Computed values

With ωB97M-V//r²SCAN+rVV10, we obtain for the reaction O-H* + Hf(NMe2)4 → O-Hf(NMe2)3* + HNMe2 (Hf(NMe2)4 = tetrakis(dimethylamido)hafnium) at a full inhibitor layer of bis(dimethylamino)dimethylsilane (bound by SiMe2(NMe2)2 + H* → SiC4H12N* + C2H7N; 2.0 per nm²) on β-Si3N4(0001) with surface group densities of 6.0 nm⁻² (OH) and 6.0 nm⁻² (NH) (cell footprint 1.50 nm²) (remark: not checked against measurements; a higher saddle may lie on the way; from a constrained structure, not a true saddle; the slab has a lower form) a transition-state energy (relative to the separated reactants) of 1.61 eV, an activation barrier (from the adsorbed state) of 2.26 eV and a shift of the transition-state energy by the inhibitor (inhibited less uninhibited surface, each at its best site) of 2.47 eV.